Computed values

formula & space group & functional & remark & result \\
\hline
NbV$_5$Mn$_6$ & No. 65 & DFT-r2SCAN & - & magnetisation 0.15 T; spin polarisation at Fermi level 12 % \\
BaTiTe3 & C2221 & r²SCAN+rVV10 & - & mean Bader charge (Ba) 1.48 e; mean Bader charge (Ti) 1.47 e; mean Bader charge (Te) -0.98 e \\
CoNi$_6$Zn & No. 123 & DFT-r2SCAN & - & elastic constant (C11) 273 GPa; elastic constant (C12) 175 GPa; elastic constant (C13) 165 GPa; elastic constant (C33) 278 GPa; elastic constant (C44) 137 GPa; elastic constant (C66) 145 GPa \\
Cs$_2$Mn(CO$_3$)$_2$ & No. 166 & r²SCAN+U & - & mean Bader charge (Cs) 0.87 e; mean Bader charge (Mn) 1.65 e; mean Bader charge (C) 2.33 e; mean Bader charge (O) -1.34 e \\
Sr$_4$ZnIn & No. 123 & DFT-r2SCAN & metallic, and in good metals electrons carry most of the heat & electronic thermal conductivity by Wiedemann Franz at 300 K 17 W/(m K); bulk over shear modulus 1.47; longitudinal sound speed 3.14 km/s; transverse sound speed 1.87 km/s; mean sound speed 2.07 km/s; Debye temperature 182 K; minimum lattice thermal conductivity 0.33 W/(m K) \\
KEuP4O12 & P21 & DFT-r2SCAN & - & mean Bader charge (K) 0.89 e; mean Bader charge (Eu) 2.32 e; mean Bader charge (P) 3.88 e; mean Bader charge (O) -1.56 e \\
InSn$_2$Se$_3$ & No. 71 & r²SCAN+rVV10 & - & interband ε2 (0.5 eV) 3.7; interband ε2 (0.75 eV) 39; interband ε2 (1 eV) 26; interband ε2 (1.25 eV) 12; interband ε2 (1.5 eV) 16; interband ε2 (2 eV) 28 \\
Ta$_2$NbIn & No. 123 & DFT-r2SCAN & - & plasma frequency 3.76 eV; rms Fermi velocity 4.59 ×10⁵ m/s; resistivity times mean free path 17.1 ×10⁻¹⁶ Ω m²; lowest plasma frequency 3.03 eV; highest plasma frequency 4.07 eV; resistivity times mean free path along best axis 14.6 ×10⁻¹⁶ Ω m² \\
C36H22F10 & P-1 & r²SCAN+rVV10 & - & theoretical least direct gap 1.53 eV \\
Co2Ni4Ga2C & P4/mmm & DFT-r2SCAN & - & shear modulus 99.6 GPa; Young's modulus 257 GPa; Poisson ratio 0.29; density 8.77 g/cm³; hydrostatic bulk modulus 204 GPa; universal anisotropy index 0.19 \\
CoC$_4$O$_4$·4H$_2$O & No. 15 & r²SCAN+U+rVV10 & - & electron mass (along c) 1.5 m_e; electron mass (along b) 16 m_e; electron mass (normal to the bc plane) 36 m_e \\
V$_2$Mo$_{13}$ & No. 2 & DFT-r2SCAN & - & bulk modulus 264 GPa \\
LaMgCo & No. 63 & DFT-r2SCAN & - & largest spin moment within a sphere 1.57 μB \\
CaMgPd$_2$In$_4$ & No. 38 & DFT-r2SCAN & - & reflectance (450 nm) 57 %; reflectance (550 nm) 58 %; reflectance (633 nm) 60 %; reflectance (650 nm) 62 % \\
Ag$_3$Sn & No. 44 & DFT-r2SCAN & metallic, and in good metals electrons carry most of the heat & electronic thermal conductivity by Wiedemann Franz at 300 K 79 W/(m K); bulk over shear modulus 3.70; longitudinal sound speed 3.46 km/s; transverse sound speed 1.54 km/s; mean sound speed 1.74 km/s; Debye temperature 194 K; minimum lattice thermal conductivity 0.51 W/(m K) \\
CrRh$_4$ & No. 87 & DFT-r2SCAN & - & magnetisation 0.30 T; spin polarisation at Fermi level 32 % \\